Simulation summary

formula; case; method; remark; initial-state O 1s core-level shift (CLS) from the mean O binding energy in the defect-free film [eV]; initial-state O 1s core-level binding energy shift relative to the same atom in the defect-free structure [eV]
glassy InGaZnO4; "O atom (bonded to 2 Ga and 1 Zn; to 2 Ga and 2 Zn without the defect; 3.68 Å from the defect) at an O vacancy (charge 0; the missing O was bonded to 2 In, 1 Ga and 1 Zn; nearest metals In at 2.1 Å, Zn at 2.2 Å, In at 2.3 Å, Ga at 2.4 Å and Zn at 3.3 Å)"; r²SCAN; "not checked against measurements; a learned potential made the glass; with the core hole its sign may differ"; -0.30; -0.24